Simulation summary

WC gives BaCa2Zn3O3S3 in R3 (remark: doubtful: it includes the strain energy of another functional's geometry) an energy of mixing from BaZnOS and CaZnOS in the P3m1 structure of -6.585 meV/atom.